{"compound": "Be2Ge2AsP3", "space_group": "C2", "method": "G0W0 from r²SCAN (with r²SCAN's spin-orbit coupling added)", "calculated G0W0+SOC direct band gap [eV]": 1.98, "calculated difference between the direct and fundamental band gaps (G0W0+SOC) [eV]": 0.32}
{"compound": "wurtzite-derived Mg2SbN3", "space_group": "Cmc21", "method": "G0W0 from r²SCAN (with r²SCAN's spin-orbit coupling added)", "calculated G0W0+SOC direct band gap [eV]": 3.09, "calculated difference between the direct and fundamental band gaps (G0W0+SOC) [eV]": 0.00}
{"compound": "Ba3Sb2O8", "space_group": "R-3m", "method": "G0W0 from r²SCAN (with r²SCAN's spin-orbit coupling added)", "calculated G0W0+SOC direct band gap [eV]": 5.55, "calculated difference between the direct and fundamental band gaps (G0W0+SOC) [eV]": 0.00}
{"compound": "MgO2 (magnesium dioxide)", "space_group": "Pa-3", "method": "G0W0 from r²SCAN", "calculated G0W0+SOC direct band gap [eV]": 8.29, "calculated difference between the direct and fundamental band gaps (G0W0+SOC) [eV]": 0.13}
{"compound": "InPO4 (indium orthophosphate)", "space_group": "P6222", "method": "G0W0 from r²SCAN (with r²SCAN's spin-orbit coupling added)", "calculated G0W0+SOC direct band gap [eV]": 6.88, "calculated difference between the direct and fundamental band gaps (G0W0+SOC) [eV]": 0.16}
{"compound": "Zn4SeS3", "space_group": "P-43m", "method": "G0W0 from r²SCAN (with r²SCAN's spin-orbit coupling added)", "calculated G0W0+SOC direct band gap [eV]": 3.30, "calculated difference between the direct and fundamental band gaps (G0W0+SOC) [eV]": 0.00}
{"compound": "Li2AlF5", "space_group": "Cmcm", "method": "G0W0 from r²SCAN", "calculated G0W0+SOC direct band gap [eV]": 13.23, "calculated difference between the direct and fundamental band gaps (G0W0+SOC) [eV]": 0.00}
{"compound": "LiBaAlF6", "space_group": "P21/c", "method": "G0W0 from r²SCAN (with r²SCAN's spin-orbit coupling added)", "calculated G0W0+SOC direct band gap [eV]": 12.45, "calculated difference between the direct and fundamental band gaps (G0W0+SOC) [eV]": 0.01}
{"compound": "AlOF (aluminum fluoride oxide)", "space_group": "Pnma", "method": "G0W0 from r²SCAN", "calculated G0W0+SOC direct band gap [eV]": 9.40, "calculated difference between the direct and fundamental band gaps (G0W0+SOC) [eV]": 0.00}
{"compound": "BaPbF4", "space_group": "P4/mmm", "method": "G0W0 from r²SCAN (with r²SCAN's spin-orbit coupling added)", "calculated G0W0+SOC direct band gap [eV]": 7.52, "calculated difference between the direct and fundamental band gaps (G0W0+SOC) [eV]": 1.05}